DFT results

We ran HSE06 (partly with r²SCAN force constants) + T-matrix and Boltzmann transport on Mo on Si's site in 3C-SiC (F-43m) (charge +2, no free-carrier scattering, 1e20 defects/cm³) (remark: the same calculation in r2SCAN missed its lab check on dopants that give free carriers; may not be converged in the phonon mesh; from a small supercell, whose images affect the defect strongly) and found that its κL (300 K, defect mass perturbation only) is 237 W m-1 K-1.